Computed values

According to MACE-MPA-0 (machine-learned potential), the UCoGe (010) surface (Pnma) (film 8.7 angstroms in thickness) has a surface energy of 1.5 J/m2. According to r2SCAN, a substitutional As impurity at the Au site (AsAu) in beta-Ti3Au (1 in every 8 substituted) has a substitution energy of -0.8 eV. At the optB88-vdW level, a substitutional Na impurity at the Nb site (NaNb) (12-fold site) in Nb5Te4 (I4/m) (1 in every 15 substituted) shows a density of states within about 0.4 eV of the Fermi level of 0.666 states/eV per atom. According to PBEsol, the Co3CuAl2 (110) surface (P4mm) (film 7.9 angstroms in thickness) has a surface energy of 2.1 J/m2.